formula; space group; case; functional; remark; result
the aqueous reaction H2O + H16GeO2Si9 (SMILES [OH][Ge]1([OH])[SiH]2[SiH2][SiH]3[SiH2][SiH]([SiH2]2)[SiH2][SiH]1[SiH2]3) → H18GeO3Si9 (SMILES [OH][Ge]([OH])([OH])[SiH]1[SiH2][SiH]2[SiH2][SiH2][SiH2][SiH]([SiH2]2)[SiH2]1); -; undissociated molecules at 1 mol/L in pure water, no explicit solvent; LC-ωPBE-D3(BJ)/SMD//B3LYP-D4; checked against only a few measurements; ΔG of reaction (25 °C) 10.4 kJ/mol
aqueous Si(OSiH3)3-OH + NH2O⁻ reaction (Si–O cleavage, SiO2 cluster model); -; associative attack at 1 molar etchant, with 3 more water molecules included explicitly; LC-ωPBE-D3(BJ)/SMD//B3LYP-D4; this method missed its lab check; "ΔG‡ at 25 °C (maximum rise in G from the reactants or any prior minimum) 91.6 kJ/mol; log10 of the reaction rate per bond in 1/s from the Eyring equation at 25 °C with 1 M etchant -3.2"
InGaZnO4 in a low-density amorphous state at 5.53 g/cm³; -; "Zn atom (neighbours O at 1.92, 1.92 and 2.06 Å; H at 1.72 Å; nearest metal In at 2.80 Å; 1.72 Å from the defect) at an O vacancy with one H 2.2 Å away (charge -1; as H on metal; the missing O was bonded to 2 In and 1 Ga; the metals nearest to the vacant site are In at 1.4 Å, In at 1.9 Å, Ga at 2.9 Å, Zn at 3.0 Å and Ga at 3.1 Å)"; DFT (r2SCAN); "not checked against measurements; a learned potential made the glass; it may ionize in a larger cell; metals trap two of the electrons, and in HSE06 such forms are almost never as stable as charge +1; without the cell's charged background, about 0.2 eV higher per unit of positive charge; with the core hole its sign may differ"; "initial-state Zn 1s core-level shift (CLS) from the mean Zn binding energy in the defect-free film 0.07 eV; Zn 1s binding energy shift without final-state effects, relative to the same atom in the absence of the defect -0.47 eV"
diamond cubic Si; #227; complex of interstitial vanadium and Au on a lattice site, charge +1, spin 1/2, about C2v symmetry, nucleus: Si with 3 Si at 2.35 to 2.39 Å, 1 V at 2.43 Å and 1 Au at 2.46 Å, 2.43 Å from the atom with the most spin, mean of 2 alike; DD-PBE0 on HSE06 geometries; "the ground state is unsure; may be spin-contaminated; the isotropic part lacks core polarization"; "²⁹Si isotropic hyperfine coupling constant 56.7 MHz; ²⁹Si anisotropic hyperfine parameter b (with A∥ = a + 2b) 11.2 MHz"
Mg/Ge co-substituted wurtzite AlN with cation-site fractions of 16.7% Mg and 16.7% Ge; -; unstressed, one Al32Mg8Ge8N48 SQS, uniform polarity inversion across the flat-layer hexagonal state; r2SCAN+rVV10; "this method missed its lab check; real films switch at far lower fields"; "theoretical intrinsic coercivity from the steepest slope of the polarization-reversal path, forward 33.0 MV/cm; E_c (intrinsic, max. path slope, backward) 32.2 MV/cm"
the reaction RhCl3* + H* → RhCl2* + HCl* on Al/Rh-terminated RhAl(110) precovered with 11.9 H per nm²; -; 1.01 nm² cell; optB88-vdW//rev-vdW-DF2; "the same calculation in rev-vdW-DF2 missed its lab check on clean surfaces' barriers; the layer rearranges into a higher form than its reference, and a lower one may exist; the clean surface's value is doubtful"; E_TS(covered) − E_TS(clean), both relative to the gas phase 1.51 eV
gas-phase protolysis Rh(EtCp)(CO)2 + PH3 → Rh(PH2)(CO)2 + EtCpH; -; EtCpH: 1-ethylcyclopentadiene; transition-state theory with Eckart tunneling on PW6B95-D3(BJ)//ωB97X-D3(BJ); the same calculation in ωB97M-V missed its lab check on rates; "log10 k at 100 °C (high-pressure limit, k in cm³ molecule⁻¹ s⁻¹) -27.5; log10 k at 200 °C (high-pressure limit, k in cm³ molecule⁻¹ s⁻¹) -24.5; log10 k at 300 °C (high-pressure limit, k in cm³ molecule⁻¹ s⁻¹) -22.7; log10 k at 400 °C (high-pressure limit, k in cm³ molecule⁻¹ s⁻¹) -21.3"
2H-MoS2 (P63/mmc) containing 2.3×10²¹ cm⁻³ substitutional O_S defects (6.25% of S sites); -; bulk layered structure, periodically repeated neutral impurities, r2SCAN+rVV10 lattice of the pure host, spin-orbit coupling not included; TASK on r2SCAN+rVV10 geometries; "the same calculation in HSE06 missed its lab check; other states lie between the host-like edges; the band edge that is followed isn't the host's outermost in this method"; theoretical doping-induced change in the separation of the host-like conduction and valence band edges -0.001 eV
InAs (F-43m) with F on 3.12% of the As sites (5.6×10²⁰ cm⁻³); -; periodic array of neutral dopants, at the undoped r2SCAN+rVV10 lattice, site symmetry mm2; DFT (r2SCAN); not checked against measurements; "average distance from F to its nearest neighbors 2.689 angstrom; shortest bond length around F 2.217 angstrom; longest bond distance from F to its first coordination shell 3.162 angstrom; F off-center displacement 1.24 angstrom; average first-nearest-neighbor (1NN) distance at the host site prior to substitution 2.634 angstrom; average relative change in lattice parameter for an unconstrained cell -0.307 %"
MgZn3Se4; P-43m; Na on Mg's site, an ordered alloy; hybrid DFT (HSE06); -; "closest sodium–selenium distance, charge state +1 2.72 angstrom; Na displacement from the ideal lattice site, charge state +1 0.57 angstrom; closest sodium–selenium distance, charge state 0 2.68 angstrom; Na displacement from the ideal lattice site, charge state 0 0.19 angstrom; closest sodium–selenium distance, charge state -1 2.67 angstrom; Na displacement from the ideal lattice site, charge state -1 0.01 angstrom"
surface reaction Al(CH3CH(CH2)CH3)2(ads) + RuF5(ads) → Al(CH3CH(CH2)CH3)2F(ads) + RuF4(ads) on Al/Ru-terminated RuAl(110); -; -; rev-vdW-DF2; -; "r(Ru···F) of the scissile bond in the transition structure 2.33 angstrom; Al-F bond length in the transition state (forming bond) 2.53 angstrom; transition-state imaginary-mode wavenumber with immobile slab atoms, sign dropped 122 cm-1; q_ads(TS), net Bader charge -1.80 e; ZPE correction to the forward barrier -0.03 eV"
indium zinc oxide (amorphous, 1 In per 2 Zn); -; "Zn atom (bonded to 4 O; 2.54 Å from the defect) at interstitial H (charge -1; as a hydroxyl; nearest metals Zn at 2.2 Å, Zn at 2.4 Å, Zn at 2.5 Å, In at 2.7 Å and In at 2.7 Å)"; HSE06 on r2SCAN geometries; "such values missed their lab check; a learned potential made the glass; metals trap two of the electrons, and in HSE06 such forms are almost never as stable as charge +1; includes a lasting rearrangement of the glass"; nuclear quadrupole coupling constant C_Q of ⁶⁷Zn 17.6 MHz
amorphous Ga-Zn oxide (Ga:Zn = 1:2); -; "O atom (bonded to 1 Ga and 2 Zn; 2.54 Å from the defect) at an O vacancy holding two H (charge 0; as two H on metals; the missing O was bonded to 1 Ga and 3 Zn; nearest metals Ga at 1.7 Å, Zn at 2.2 Å, Zn at 2.4 Å, Zn at 2.5 Å and Zn at 3.3 Å)"; DFT (r2SCAN); "not checked against measurements; a learned potential made the glass; includes a lasting rearrangement of the glass; with the core hole its sign may differ"; "initial-state O 1s core-level shift (CLS) from the mean O binding energy in the defect-free film -0.13 eV; O 1s binding energy shift without final-state effects, relative to the same atom in the absence of the defect -0.02 eV"
hydroxylated (-111) face of monoclinic-phase HfO2 bearing 2.3 terminal and 2.3 bridging OH groups per square nanometer; -; "C atom (in C8H8O2Ru; bonded to H, 2 C and Ru; one of 4 alike) of the adsorbed product of the step Ru(chd)(CO)3 → Ru(chd)(CO)2* + CO (chd = 1,3-cyclohexadiene), areal coverage of 0.76 per square nanometer"; HSE06 ΔSCF on r2SCAN+rVV10 geometries; "not checked against measurements; the product may have lower forms"; core-level C 1s binding-energy shift (relative to C bonded to H, 2 C and Ru in gaseous Ru(chd)(CO)3, C-C 1.43 to 1.51 Å, C-Ru 2.22 Å) -0.81 eV
GaAl3P4; P-43m; interstitial Ta, an ordered alloy; hybrid DFT (HSE06); "a lower state may be missing; this method missed its lab check on levels"; "0–0 transition energy for electron capture starting from charge state +2 1.24 eV; lattice relaxation energy for electron capture by the +2 charge state 0.19 eV; avg. phonon energy (e⁻ capture at q = +2) 34 meV; lower bound on the HR factor for electron capture at charge +2 5.4; classical barrier for nonradiative electron capture in the +2 charge state 1.48 eV; luminescence band maximum for radiative capture of an electron by the defect with charge +2 1.05 eV"
a-In–Ga–Zn–O with cation ratio In:Ga:Zn = 1:4:1; -; "O atom (bonded to 2 Ga and 2 Zn; to 1 Ga and 2 Zn without the defect; 3.30 Å from the defect) at interstitial H (charge +1; as a hydroxyl; nearest metals Ga at 2.3 Å, In at 2.5 Å, In at 2.5 Å, Ga at 2.6 Å and Ga at 2.8 Å)"; LAK on r2SCAN geometries; "such values missed their lab check; a learned potential made the glass; the sign means little, as η is near 1"; ¹⁷O quadrupolar coupling constant C_Q -3.16 MHz